Computed values

Within r2SCAN+rVV10, R-3m RbYS2(10-14) on Amm2 BaTiO3(010) is found to have an ideal work of separation (W_sep) of 0.723 J m⁻², a shortest interfacial contact distance of 2.23 Å and an interface dipole potential of -0.0399 eV.
Ta6AlC6O2 in P-4m2 was studied in DFT-r2SCAN, where its cell volume per atom equals 11.2 Å^3/atom.